Calculated properties

Au/Pd(100) grown at 290 K with a flux of 0.001 ML s⁻¹; VASP (PBE); total barrier for downward step crossing 0.497 eV; log₁₀ of the island density N in cm⁻² 12.50; bare area fraction of the seed at θ = 1 ML 1.61 %; proportion of atoms substituted into the seed layer by exchange 0.0 %
Ag deposited at 405 K and 100 ML/s on Pd(100) under +2% strain; DFT-PBE; total barrier for downward step crossing 0.493 eV